Ba2TiSnO6 (space group Fm-3m) by SevenNet-0 (machine-learned potential) -> volume per atom 13.9 A^3/atom